Calculated properties

Mo2WS3Se3 in Cm, 2D slab, 2 monolayers / LAK (remark: doubtful) / electron affinity χ: 3.85 eV